With r²SCAN+rVV10, we obtain for the band of the wag of CH2 bonded to C and N (2 modes per cell) at the reacting site after the step O-H* + O-Hf(NEtMe)3* → (O)2Hf(NEtMe)2* + HNEtMe (earlier: Hf(NEtMe)4 binds at O-H and loses NEtMe as HNEtMe) on amorphous SiO2 slab bearing 4.1 OH per square nanometer of surface (1.5 nm² supercell) (remark: one small patch, and a learned potential made the glass; the product may have lower forms) a share of the named motion in the band of 70 %.